crystal, symmetry, theory, result
NaLi₆BiO₆, R3̄m, r2SCAN shifted to the HSE06 gap, long-wavelength index of refraction 1.83; electronic contribution to the dielectric constant 3.33; n at 589 nm 1.88; Δn(λ → ∞) 0.024; refractive-index anisotropy at 589 nm 0.018; Abbe number (νd) 19
CoSb₂F₁₂, P1̄, r2SCAN+U+rVV10, antiferromagnetic ordering temperature 1.2 K; mean-field ordering temperature 2.7 K; θCW -3.6 K; bandwidth of spin-wave excitations 0.54 meV; max. magnon speed 0.39 km s⁻¹; minimum spin-wave velocity 0.03 km s⁻¹
LiTl₄I₅, R3̄m, r2SCAN+rVV10, ab-plane effective electron mass 0.44 m₀; electron effective mass along [001] 0.35 m₀
TaNi₂P, Pnma, r²SCAN, distance between the nearest nickel and phosphorus atoms 2.23 Å; distance between the nearest tantalum and phosphorus atoms 2.55 Å
Ti3BiTe, P21/m, r²SCAN, volume 21.7 Å3/atom
SrY₂TiN₄, Cmcm, r²SCAN, principal component of the electric field gradient at the titanium site 3.46 ×10²¹ V/m²; EFG asymmetry (Ti) 0.50; unsigned quadrupole coupling constant (QCC) of Ti 20.6 MHz; highest Ti NQR frequency 4.31 MHz
K₂CeCdO₄, P2/m, r²SCAN, K 3p PDOS per atom integrated over occupied states 6.0; barycentre of the filled part of the K 3p band referenced to the valence band edge Ev -12.41 eV; Ce 5d PDOS per atom integrated over occupied states 1.5; barycentre of the filled part of the Ce 5d band referenced to the valence band edge Ev -2.32 eV; Ce 4f PDOS per atom integrated over occupied states 0.9; barycentre of the filled part of the Ce 4f band referenced to the valence band edge Ev -0.92 eV
La₂CuSnS₅, Cmc2₁, r²SCAN, "resistivity × MFP, worst axis 66.2 ×10⁻¹⁶ Ω m²"